[GGA-PBEsol] NiAl [Pm-3m], vanadium atoms randomly occupying aluminum lattice sites, defect concentration 6% on the Al sublattice, 2.8 per 100 sites overall, FM starting configuration: smallest nearest-neighbour separation between vanadium atoms = 2.78 Å, shortest V–Al distance = 2.85 Å, shortest V–Ni distance = 2.43 Å, smallest nearest-neighbour separation between aluminum atoms = 2.84 Å, shortest Al–Ni distance = 2.45 Å, smallest nearest-neighbour separation between nickel atoms = 2.74 Å